First-principles data

Compound & Space group & Case & Functional & Remark & Result \\
\hline
Bi2Mg5NiO9 & Aem2, orthorhombic & element: O, temperature: 1200, vacancies: 2 & PET-OMat corrected by r2SCAN+U, by classical dynamics & - & log10 O self-diffusivity (or upper limit) in MD simulations with a DFT-corrected force field at T = 1200 K and 2% O-site vacancy concentration -5.59 cm²/s; log₁₀ of the 1200 K O ionic conductivity σ (O vacancy fraction 2%, may be an upper limit) -0.29 log₁₀ of S/cm; Arrhenius barrier E_act for O diffusion at a vacancy fraction of 2% on O sites, by MD with a DFT-corrected force field 0.39 eV \\
NdGaO3 & Pnma & element: O, temperature: 1200, vacancies: 2 & PET-OMat corrected by r2SCAN, by classical dynamics & - & log10 O self-diffusivity (or upper limit) in MD simulations with a DFT-corrected force field at T = 1200 K and 2% O-site vacancy concentration -6.15 cm²/s; log₁₀ of the 1200 K O ionic conductivity σ (O vacancy fraction 2%, may be an upper limit) -0.58 log₁₀ of S/cm; Arrhenius barrier E_act for O diffusion at a vacancy fraction of 2% on O sites, by MD with a DFT-corrected force field 0.36 eV \\
distrontium stannate & Cmce, orthorhombic & element: O, temperature: 1200, vacancies: 2 & PET-MAD corrected by r2SCAN, by classical dynamics & - & log10 O self-diffusivity (or upper limit) in MD simulations with a DFT-corrected force field at T = 1200 K and 2% O-site vacancy concentration -7.24 cm²/s; log₁₀ of the 1200 K O ionic conductivity σ (O vacancy fraction 2%, may be an upper limit) -1.68 log₁₀ of S/cm; Arrhenius barrier E_act for O diffusion at a vacancy fraction of 2% on O sites, by MD with a DFT-corrected force field 0.62 eV \\
BaCuO2 & P4/mmm & element: O, temperature: 1200, vacancies: 2 & PET-OMat corrected by r2SCAN+U, by classical dynamics & - & log10 O self-diffusivity (or upper limit) in MD simulations with a DFT-corrected force field at T = 1200 K and 2% O-site vacancy concentration -5.57 cm²/s; log₁₀ of the 1200 K O ionic conductivity σ (O vacancy fraction 2%, may be an upper limit) 0.06 log₁₀ of S/cm \\
CaCuO2 & P4/mmm, tetragonal & - & PET-OMat corrected by r2SCAN+U, by classical dynamics & perhaps an upper limit & log10 O self-diffusivity (or upper limit) in MD simulations with a DFT-corrected force field at T = 1200 K and 2% O-site vacancy concentration -7.07 cm²/s \\